DFT results

## amorphous oxide with a metal composition of In:Ga:Zn = 2:1:2, O atom (bonded to 1 In, 1 Ga and 2 Zn at 1.89 to 2.21 Å), quenched sample no. 2, free of defects
DFT-r2SCAN results
remark: such values missed their lab check; a learned potential made the glass
quadrupole coupling C_Q of ¹⁷O: 2.15 MHz
field-gradient asymmetry η: 0.47

## amorphous oxide with a metal composition of In:Ga:Zn = 2:1:3, O atom (bonded to 1 In, 1 Ga and 2 Zn; to 3 Zn without the defect; 2.38 Å from the defect) at interstitial H (charge -1; as H on metal; nearest metals Zn at 1.6 Å, Zn at 1.9 Å, Zn at 2.8 Å, Zn at 3.0 Å and In at 3.1 Å)
LAK on r2SCAN geometries results
remark: such values missed their lab check; a learned potential made the glass; the structure isn't a minimum in HSE06; usually not the lowest form at this charge
quadrupole coupling C_Q of ¹⁷O: -2.80 MHz